Simulation summary

## (110)-oriented Cr3Si surface in Fm-3m, #225, 8.0 Å slab
PBEsol results
remark: doubtful
mean distance to the nearest neighbour: 2.386 Å
distance between the film's outermost nuclei: 6.218 Å
shortest distance between two atoms: 2.296 Å

## (11-20)-oriented GaAlP2 surface in P3m1, #156, 3.8 Å slab
r2SCAN results
electron affinity: 3.7 eV

## TaNb3S4Se4 in P3m1, neutral Nb vacancy (site 1 of 3), 36-atom cell
rev-vdW-DF2 results
remark: doubtful
density of states within about 0.4 eV of the Fermi level: 0.602 states/eV per atom

## NaLi7B4O10 in P1, #1
PBE results
energy of formation: -2.3 eV/atom

## Zr3TiTe4P2, free-standing 2D crystal
PBE results
density of states within about 0.4 eV of the Fermi level: 0.410 states/eV per atom

## Pb2STe in Cm
LDA results
remark: doubtful: it includes the strain energy of another functional's geometry
energy of formation: -0.4 eV/atom

## ScNbSi2 in Pmc21, #26
r2SCAN results
volume: 16 Å³/atom

## Zr2NbCN2 in Imm2, (010) surface, 9.0 Å film
PBEsol results
surface energy: 1.6 J/m2

## NaCl-type HfC, zirconium atom occupying a hafnium lattice site (ZrHf), site fraction 1/16
PBE results
lattice constant a: 4.651 Å
mean distance from the doped site to its 6 nearest neighbours: 2.338 Å
change in volume per atom: 0.255 %

## (100)-oriented tetragonal HfO2 surface, 10.8 Å slab
r2SCAN results
remark: doubtful: the cells may differ in a second way, such as a distortion that only some of them made, so their differences needn't come from the stated change
electron affinity: 1.7 eV
expt.: HfO2 (phase not stated): electron affinity 2.7 eV

## CaRuN2 in R3m, #160, neutral calcium vacancy (VCa), 28-atom cell, chemical potentials of the pure elements
PBE results
defect formation energy: 2.3 eV

## TaTi3Ge2Si6 in C2
PBE results
density: 5.991 g/cm³
mean distance to the nearest neighbour: 2.568 Å
lattice constant a: 8.664 Å
lattice constant b: 8.384 Å
lattice constant c: 4.872 Å
β of the conventional cell: 90.04 °